r2SCAN+rVV10 gives Gd2PbI2 (P-3m1, No. 164) an exfoliation energy of 12.5 meV/Å².

r2SCAN+rVV10 predicts that Ba2LaN2 (R-3m) has an exfoliation energy of 48.1 meV/Å².

r2SCAN+rVV10 predicts that InTiSBr5 (P2/m) (orbitals: Br In S Ti) has an exfoliation energy of 12.1 meV/Å², a share of Br s at the top of a free layer's filled states of 0.0 %, a share of Br p at the top of a free layer's filled states of 51 %, a share of In s at the top of a free layer's filled states of 0.0 %, a share of In p at the top of a free layer's filled states of 0.0 % and a share of S s at the top of a free layer's filled states of 0.0 %.

optB86b-vdW predicts that In3Te2Se2 (R-3m, No. 166) has an exfoliation energy of 22.4 meV/Å².